PdSi₄P₄ in P1 was studied in r²SCAN, where its K0 equals 97 GPa.
CsSmP4O12 in P21/c was studied in r²SCAN (remark: 4f levels left out), where its energy above the convex hull equals 0.0 meV atom⁻¹ and its mass density equals 3.95 g/cm^3.
Ba₂Ni₃Fe₈Sb₂O₂₂ in C2/m was studied in HSE, where its largest sphere-integrated Fe moment magnitude equals 4.00 μB, its largest sphere-integrated Ni moment magnitude equals 1.66 μB and its largest sphere-integrated O moment magnitude equals 0.29 μB.
K₄YNp₃S₈ in R3̄m was studied in r2SCAN+rVV10, where its magnetization equals 0.33 T.
Within r²SCAN, LaRh₄B₄ in P4₂/n is found to have a formation energy per atom of -0.65 eV/atom.
Within r²SCAN, YAg₅Ga₇ in Imm2 is found to have an Im ε_inter at ħω = 3 eV of 14 and an Im ε_inter at ħω = 5 eV of 4.4.
Within r²SCAN, TiTaW₆ in P4/mmm is found to have a reflectivity at 450 nm of 51 %, a reflectivity at 550 nm of 54 %, a reflectivity at 633 nm of 57 % and a reflectivity at 650 nm of 58 %.
MgPd8Ga2 in C2/m was studied in r²SCAN, where its C_abs/V of a small sphere in water (400–700 nm) equals 19 μm²/μm³ and its C_abs/V of a small sphere in water (700–1350 nm) equals 5.0 μm²/μm³.